Computed values

Calculations on In₃BP₃Sb [No. 156] with PET-OMat-S (machine-learned potential) (remark: without LO-TO splitting) yield a highest zone-center phonon of 475 cm-1.

Calculations on InB₃N₃P [No. 25] with PET-OMat-S+D3(BJ) (machine-learned potential) (remark: without LO-TO splitting) yield a highest zone-center phonon of 1422 cm-1.